DFT results

[r²SCAN, harmonic] tetragonal LiTaH4 (space group No. 141), element: H: r2SCAN rms vibrational amplitude of H per Cartesian direction at 298 K = 0.137 angstrom